| crystal | system | method | remark | overall activation energy (no ZPE) [eV] | barrier zero-point correction ΔZPE [eV] | ν<sub>0</sub>(300 °C) [s⁻¹] |
|---|---|---|---|---|---|---|
| outward H diffusion at TiSi(210) (Si/Ti termination) | axes b < c < a, 1.0 H atoms/nm², from its most stable site 2.15 to 4.3 Å deep to that up to 2.15 Å deep | rev-vdW-DF2 | not checked against measurements | 0.66 | 0.02 | 9.6e+12 |
| F penetration into Pd(111) | 1.7 F per nm², inward diffusion, most stable site on the surface to most stable site at 2.15–4.3 Å depth | rev-vdW-DF2 | not checked against measurements; the saddle leads to a state with a displaced host atom | 3.78 | 0.01 | 9.7e+11 |